* ordered Ga0.2Al0.8Sb (#44): r2SCAN Fröhlich polaron binding energy Ep (hole) 4 meV, electron polaron binding energy (Fröhlich model) 3 meV
* LuP3O9 (Cc): r2SCAN highest LO frequency of the IR-active modes 1332 cm-1
* hexagonal Gd2O3: HSE06 electronic dielectric constant 4.13, index of refraction 2.03, refractive index anisotropy (Δn) 0.042, sub-bandgap reflectance 0.116, αel 8.65 Å³ per formula unit [observed: Gd2O3 (Ia-3): electronic permittivity = 4.4 (square of refractive index), refractive index = 1.82 (at 5000 nm)]
* AuAsO3 (#12): r2SCAN mean vibrational wavenumber of the Au sublattice 105 cm-1, mean vibrational wavenumber of the As sublattice 304 cm-1, mean vibrational wavenumber of the O sublattice 505 cm-1
* Tl6TeO6 (#148), at 300 kelvin: r2SCAN frequency ω at which the normalized cumulative κL of 100 nm grains reaches 50% 27 cm-1, frequency ω at which the normalized cumulative κL of 100 nm grains reaches 90% 375 cm-1
* CaU(PO4)2 (#62): r²SCAN+U and HSE06 electronic dielectric constant 3.18, ionic dielectric constant 7.25, index of refraction 1.78, refractive index anisotropy (Δn) 0.106, sub-bandgap reflectance 0.079, αel 15.0 Å³ per formula unit
* CaBe2P2 (#164): r²SCAN + SOC (remark: The undoped crystal's own electrons and holes change the coefficient by 10 μV/K or more up to 10¹⁸ per cm³ at 900 K, and the second set's often at heavier doping and lower temperature too. Those values hang on the gap, and on giving electrons and holes the same relaxation time. r2SCAN usually makes a gap too narrow. HSE06 gives these bands a gap of 1.36 eV) intrinsic Seebeck coefficient at 600 K with DOS scattering 667 μV K⁻¹, intrinsic Seebeck coefficient at 900 K with DOS scattering 418 μV K⁻¹
* Na3MoN3 (#9): r2SCAN heat of formation -0.55 eV/atom
* SnB2O3F2 (#157): r²SCAN+rVV10 highest phonon frequency ω_max 1187 cm-1, frequency of the uppermost LO branch as q → 0 1187 cm-1, mean vibrational frequency 536 cm-1, ΘD from the first moment of the phonon DOS 1029 K, widest gap in the phonon density of states 50 cm-1, zero-point vibrational energy 99.8 meV atom⁻¹
* KNaCuSi4O10 (P-1): r²SCAN and HSE06 highest LO frequency of the IR-active modes 1195 cm-1
* BiMn2O2(AsO4) (#62): r²SCAN+U net spin moment 0.00 μB/atom
* BaSrSnSe4 (#40): r²SCAN and r²SCAN+rVV10 (remark: has imaginary modes) electronic dielectric constant 5.43, index of refraction 2.33, refractive index anisotropy (Δn) 0.079, sub-bandgap reflectance 0.159, αel 32.1 Å³ per formula unit, highest LO frequency of the IR-active modes 256 cm-1
* 1T-Nb2CS2 (#164): r2SCAN ħΩ_p 3.8 eV, r.m.s. band velocity at the Fermi level 0.57 ×10⁶ m/s, DOS at EF summed over both spin channels 0.29 per eV per atom, electron–phonon coupling constant λ 0.88, electron–phonon transport coupling constant λtr 1.24, energy below which phonons contribute 50% of the transport coupling constant λtr 15 meV
* NH4Ga(NH3)F4 (#12), p-type conduction: r²SCAN + SOC thermoelectric power at 300 K and a carrier density of 1e+18 cm⁻³ 752 μV K⁻¹, thermoelectric power at 300 K and a carrier density of 1e+19 cm⁻³ 554 μV K⁻¹, thermoelectric power at 300 K and a carrier density of 1e+20 cm⁻³ 355 μV K⁻¹, thermoelectric power at 300 K and a carrier density of 1e+21 cm⁻³ 153 μV K⁻¹
* Rb4Fe2O5 (#15): r²SCAN+U root-mean-square displacement of oxygen atoms along a at 298 K 0.146 Å, rms displacement of O along the b axis at 298 K 0.137 Å, root mean square atomic displacement (O, ∥ c, 298 K) 0.144 Å
* Nd3FeGaS7 (#173), at 300 kelvin: r2SCAN median mean free path (MFP) of heat-conducting phonons 14 nm, v_median of heat-carrying phonons 2.3 km/s, median lifetime of the phonons responsible for heat conduction 5.7 ps